{"compound": "La₆CoPd₂", "space_group": "P2₁/c, #14", "method": "r²SCAN", "magnetisation [T]": 0.046, "spin polarisation at Fermi level [%]": -11}
{"compound": "Ni₂Ge(BO₃)₂", "space_group": "R3̄, #148", "method": "r2SCAN+U+rVV10", "gap slope with pressure [meV/GPa]": -37.4, "calculated gap slope with log volume [eV]": 5.01, "calculated least direct gap slope with log volume [eV]": 5.19, "log moment slope with log volume": 0.06, "hydrostatic bulk modulus [GPa]": 134}